Simulation summary

| Formula | Case | Theory | Remark | Result |
|---|---|---|---|---|
| the reaction CHCHCHCHC* + O* → CHCCHCHC* + OH* on Ru(10-11) | - | rev-vdW-DF2 | not checked against measurements | reaction energy relative to isolated adsorbed species, without coadsorbate interactions 0.50 eV |
| the reaction MoF2* → MoF* + F* on Mo(110) precovered with 8.0 N per nm² | 1.12 nm² cell | optB88-vdW//rev-vdW-DF2 | this method puts whole depositions too far uphill; the surface itself rearranges | reaction energy relative to isolated adsorbed species, without coadsorbate interactions 0.27 eV |
| InGaZnO₄ (amorphous) | reaction Zn-O + HF → Zn-F + H-O of one molecule with one Zn-O bond, at one 2.05 Å bond picked for a low transition state, with the attacked Zn bonded to 4 O, and the leaving O to 2 Ga and 2 Zn at angles of 99°, 113° and 126° to the bond | PBE0-D3(BJ) on r²SCAN+rVV10 geometries | the same calculation in r2SCAN+rVV10 missed its lab check on reaction energies; a learned potential made the glass; other bonds change too; the search is unsure in glasses with a metal; the molecule falls apart with no barrier | ΔE_rxn (vs. free molecule + empty glass, negative = favourable) -0.31 eV |
| reaction Ir(Cp)* + H* → Ir* + CpH* on Si-terminated IrSi(011) (axes b < a < c) | - | optB88-vdW//rev-vdW-DF2 | this method puts whole depositions too far uphill | reaction energy relative to isolated adsorbed species, without coadsorbate interactions 0.76 eV |
| the reaction SiH3F* → SiH2F* + H* on W(110) | - | RPBE//rev-vdW-DF2 | not checked against measurements | reaction energy relative to isolated adsorbed species, without coadsorbate interactions -0.35 eV |
| amorphous SiO₂ with 4.1 OH per 100 Å² of surface | reaction RuCpEt(CO)2 → Ru(C5H5)Et(CO)* + CO (RuCpEt(CO)2 = dicarbonyl(cyclopentadienyl)(ethyl)ruthenium), 1.45 nm² cell | HSE06-D3(BJ)//r²SCAN+rVV10 | not checked against measurements; one patch of a glass that a learned potential made; the slab has a lower form | ΔE_rxn (separated reactants → adsorbed products) 1.01 eV; E(separated products) − E(separated reactants) 1.28 eV; ΔE, separated reactants → separated products, annealed surface 1.13 eV; energy of desorption of the volatile product 0.27 eV |
| amorphous HfO₂ with 6.7 OH per 100 Å² of surface | reaction ZrCl4 → ZrCl3* + Cl*, 1.19 nm² cell | r²SCAN+rVV10 | not checked against measurements; one patch of a glass that a learned potential made | ΔE_rxn (separated reactants → adsorbed products) -2.29 eV |
| surface reaction Rh(CF₃C(O)CC(CF₃)O)_ads → Rh_ads + CF₃C(O)CC(CF₃)O_ads on Rh(111) | - | optB88-vdW//rev-vdW-DF2 | this method puts whole depositions too far uphill | reaction energy relative to isolated adsorbed species, without coadsorbate interactions 0.30 eV |
| CH₃Cl* dissociation to CH₃* and Cl* on the Mo/N termination of β-Mo₂N(001) | - | RPBE//rev-vdW-DF2 | not checked against measurements | reaction energy relative to isolated adsorbed species, without coadsorbate interactions -1.55 eV |
| β-Si₃N₄(0001) with surface group densities of 6.0 nm⁻² (OH) and 6.0 nm⁻² (NH) | reaction O-H* + HfCp2Cl2 → O-Hf(C5H5)2Cl* + HCl (HfCp2Cl2 = dichlorobis(cyclopentadienyl)hafnium), 1.50 nm² cell | r²SCAN+rVV10 | not checked against measurements; the slab has a lower form | ΔE_rxn (separated reactants → adsorbed products) -0.25 eV; E(separated products) − E(separated reactants) 0.11 eV; ΔE, separated reactants → separated products, annealed surface -0.30 eV; energy of desorption of the volatile product 0.36 eV |
| CH₃CH(CH₂)CH₃ transfer from adsorbed Al(CH₃CH(CH₂)CH₃)3 to the Al/Ni-terminated NiAl(110) surface to leave adsorbed Al(CH₃CH(CH₂)CH₃)2 | - | rev-vdW-DF2 | this method puts whole depositions too far uphill | reaction energy relative to isolated adsorbed species, without coadsorbate interactions -0.30 eV |
| the reaction SiH3* → SiH2* + H* on Si-terminated NbSi2(10-12) | - | r²SCAN+rVV10//rev-vdW-DF2 | not checked against measurements | reaction energy relative to isolated adsorbed species, without coadsorbate interactions -0.42 eV |
| clean Si(001)-2×1 | reaction SiCl2(g) → SiCl2* (addition to dangling bonds; the Si atom bridges the two sites) at neighbouring atoms of two dimers in one row (bare Si and bare Si), 2.36 nm² cell | rev-vdW-DF2//r²SCAN+rVV10 | not checked against measurements; a state with two lone dangling bonds may have a lower, spin-polarized form | E(product) − E(separated reactants) -2.20 eV |
| bare Cu(111) | reaction HfCp(NMe2)3 → Hf(C5H5)(NMe2)2* + NMe2* (HfCp(NMe2)3 = (cyclopentadienyl)tris(dimethylamido)hafnium) at a full inhibitor layer of pyrrole (bound by pyrrole → C4H4N* + ½ H2; 4.0 per nm²), 1.48 nm² cell | optB88-vdW//r²SCAN+rVV10 | not checked against measurements; a product has no bond to the surface, and might desorb; the inhibitors move aside, over an unknown barrier | ΔE_rxn (separated reactants → adsorbed products) -1.04 eV |
| CH₃CH₂CH₂C(ads) → CH₃CH₂CHC(ads) + H(ads) on the Ni(111) surface | - | RPBE//rev-vdW-DF2 | not checked against measurements | reaction energy relative to isolated adsorbed species, without coadsorbate interactions 0.25 eV |
| amorphous Al₂O₃ with 7.2 OH per 100 Å² of surface | reaction O-H* + WF6 → O-WF5* + HF at a full inhibitor layer of aniline (bound by aniline + OH* → C6H6N* + H2O; 4.5 per nm²), 1.11 nm² cell | HSE06-D3(BJ)//r²SCAN+rVV10 | not checked against measurements; one patch of a glass that a learned potential made; the slab has a lower form | E(separated products) − E(separated reactants) 0.89 eV |
| bare TiN(100) | reaction Ru(tmm)(CO)3 → Ru(tmm)(CO)2* + CO* (Ru(tmm)(CO)3 = tricarbonyl(trimethylenemethane)ruthenium) at a full inhibitor layer of butanal (bound by butanal → C4H7O* + ½ H2; 5.6 per nm²), 1.78 nm² cell | rev-vdW-DF2//r²SCAN+rVV10 | not checked against measurements; the inhibitors move aside, over an unknown barrier | ΔE_rxn (separated reactants → adsorbed products) 1.08 eV |
| H atom transfer from adsorbed CH₃CHCH to the Al-terminated θ-CuAl₂(001) surface, leaving CH₃CCH* | - | rev-vdW-DF2 | not checked against measurements | reaction energy relative to isolated adsorbed species, without coadsorbate interactions 0.64 eV |
| uncovered (110) surface of SnO₂ in the rutile structure | ligand transfer O* + CCl4 → O-CCl3* + Cl*, which hands Cl to a top Sn atom (originally bonded to 5 O), 1.29 nm² cell | HSE06-D3(BJ)//r²SCAN+rVV10 | not checked against measurements; other bonds change too; sensitive to the slab's thickness | energy of the product relative to the separated reactants -3.66 eV |
| MoSi₂(112) surface reaction cyclo[CH₂CH₂CH₂CH₂CH₂CH₂]* → cyclo[CH₂CH₂CH₂CH₂CH₂CH]* + H* (tetragonal crystal structure, silicon termination) | - | r²SCAN+rVV10//rev-vdW-DF2 | not checked against measurements | reaction energy relative to isolated adsorbed species, without coadsorbate interactions -0.89 eV |
| elementary step CHCHCHCHC* → CHCHCHCH* + C* on the Si-terminated (111) surface of C54-TiSi₂ | - | rev-vdW-DF2 | not checked against measurements; the surface itself rearranges | reaction energy relative to isolated adsorbed species, without coadsorbate interactions 0.09 eV |
| the reaction RhH(PF3)2* → RhH(PF3)* + PF3* on Si-terminated MnP-type RhSi(011) (axes b < a < c) | - | RPBE//rev-vdW-DF2 | this method puts whole depositions too far uphill | reaction energy relative to isolated adsorbed species, without coadsorbate interactions 0.48 eV |
| amorphous Si₂N₂O surface with 1.7 NH₂/nm², 3.4 OH/nm² and 3.4 NH/nm² | etch step (*NH)2(*O)SiF + HF(g) + NH3(g) → (*NH)(*O)SiF2 + *NH2 + NH3(g) (HF breaking the Si-N back bond, with NH3 as the proton's relay), at the Si that starts bonded to F at 1.59, O at 1.64, N at 1.69 and N at 1.71 Å, whose 1.71 Å bond breaks, 1.18 nm² cell | HSE06-D3(BJ)//r²SCAN+rVV10 | not checked against measurements; its edge-sharing tetrahedra may be unusually reactive; one patch of a glass that a learned potential made; one site of one small amorphous model; the surface is metastable, as it has a lower form | net energy change from isolated reactants to isolated products -1.17 eV; energy change on forming the adsorbed products from the separated reactants -1.56 eV; E_des of the gaseous product 0.39 eV |
| reaction Ta(NH)* → TaN* + H* on N-terminated ε-TaN(10-11) | - | rev-vdW-DF2 | this method puts whole depositions too far uphill | reaction energy relative to isolated adsorbed species, without coadsorbate interactions -0.81 eV |
| the reaction SiICH3* → SiCH3* + I* on Si-terminated tetragonal WSi2(112) | - | optB88-vdW//rev-vdW-DF2 | not checked against measurements | reaction energy relative to isolated adsorbed species, without coadsorbate interactions -0.28 eV |
| Ge(100)-(2×1), with one H on each dimer atom | reaction Ge-H* + SiH3Cl → Ge-SiH2Cl* + H2, 1.28 nm² cell | optB88-vdW//r²SCAN+rVV10 | not checked against measurements | ΔE_rxn (separated reactants → adsorbed products) -0.53 eV; E(separated products) − E(separated reactants) -0.47 eV; energy of desorption of the volatile product 0.06 eV |
| reaction Hacac* → acac* + H* on Al/Co-terminated CoAl(110) | Hacac: acetylacetone (enol), acac: acetylacetonate | RPBE//rev-vdW-DF2 | not checked against measurements | reaction energy relative to isolated adsorbed species, without coadsorbate interactions -0.94 eV |
| elementary step *HCHO → *HCO + *H on Ir(111) in the presence of 1.9 adsorbed MeCp per nm² | 1.61 nm² cell | optB88-vdW//rev-vdW-DF2 | not checked against measurements | reaction energy relative to isolated adsorbed species, without coadsorbate interactions -0.53 eV |